DFT results

HSE06 gives P at the O position in m-HfO$_{2}$ (O site surrounded by 4 Hf atoms averaging 2.20 Å away, m$_{tot}$(q = +3) = 0 μB, m$_{tot}$(q = +2) = 1 μB, q = +2 not in its ground-state configuration) (remark: it has rearranged away from the named sites; one charge is never the lowest (negative U)) a (2+/3+) level relative to the valence band maximum of 4.48 eV and a (2+/3+) level's depth below the conduction band minimum of 1.23 eV.